1. gaseous CH2(SiMe3)2⁺, doublet, cation of: bis(trimethylsilyl)methane: ωB97X-D3(BJ) least positive Hirshfeld charge on one CH3 group -0.01 e, most positive Hirshfeld charge on one CH3 group 0.04 e, Hirshfeld charge on each Si atom 0.44 e, Hirshfeld charge on the CH2 group 0.05 e, lowest Hirshfeld spin population on one CH3 group 0.00, highest Hirshfeld spin population on one CH3 group 0.14
2. gaseous NEtMe2, name: ethyldimethylamine: ωB97X-D3(BJ) least positive Hirshfeld charge on one CH3 group 0.01 e, most positive Hirshfeld charge on one CH3 group 0.05 e, Hirshfeld charge on the CH2 group 0.04 e, Hirshfeld charge on the N atom -0.16 e
3. gaseous C5Me5, name: pentamethylcyclopentadienyl radical: ωB97X-D3(BJ) least positive Hirshfeld charge on one CH3 group 0.01 e, most positive Hirshfeld charge on one CH3 group 0.05 e, least positive Hirshfeld charge on one C atom that bears no H -0.07 e, most positive Hirshfeld charge on one C atom that bears no H 0.02 e, lowest Hirshfeld spin population on one CH3 group -0.01, highest Hirshfeld spin population on one CH3 group 0.08
4. gaseous OMCTS, name: octamethylcyclotetrasiloxane: ωB97X-D3(BJ) least positive Hirshfeld charge on one CH3 group -0.08 e, most positive Hirshfeld charge on one CH3 group -0.07 e, Hirshfeld charge on each Si atom 0.50 e, Hirshfeld charge on each O atom -0.35 e
5. gaseous tBu-dad⁺, doublet, cation of: 1,4-di-tert-butyl-1,4-diazabutadiene: ωB97X-D3(BJ) (remark: the ion is at best metastable) least positive Hirshfeld charge on one CH3 group 0.06 e, most positive Hirshfeld charge on one CH3 group 0.12 e, least positive Hirshfeld charge on one C atom that bears no H 0.04 e, most positive Hirshfeld charge on one C atom that bears no H 0.07 e, least positive Hirshfeld charge on one N atom -0.10 e, most positive Hirshfeld charge on one N atom 0.09 e